Calculated properties

* β-ZrF4(100), reaction Zr(CH3COO)* + F* + CH3COOH(g) → Zr(CH3COO)2* + HF(g) at a top Zr atom (originally bonded to 6 F), 1.54 nm² cell: RPBE//r2SCAN+rVV10 (remark: not checked against measurements) reaction energy of ligand uptake 0.52 eV
* α-AlF3(01-12) at its sixfold-coordinated site, reaction Al(NMe2)* + F* + HNMe2(g) → Al(NMe2)2* + HF(g) at a top Al atom (originally bonded to 6 F), lateral cell area of 1.92 nm²: RPBE//r2SCAN+rVV10 (remark: not checked against measurements; a state may be metastable) reaction energy of ligand uptake 2.19 eV
* six-coordinated surface site of ScF3(100), reaction Sc* + F* + Ga(NMe2)3(g) → Sc(NMe2)* + GaF(NMe2)2(g) at a top Sc atom (originally bonded to 6 F), lateral cell area of 1.62 nm²: ωB97M-V//r2SCAN+rVV10 (remark: not checked against measurements) reaction energy of ligand uptake 0.35 eV
* (110) surface of CuCl, reaction Cu* + Cl* + H2(g) → CuH* + HCl(g) at a top Cu atom (originally bonded to 3 Cl), lateral cell area of 1.60 nm²: HSE06-D3(BJ)//r2SCAN+rVV10 (remark: not checked against measurements; the whole slab distorted, so it may not be the real surface) reaction energy of ligand uptake 0.50 eV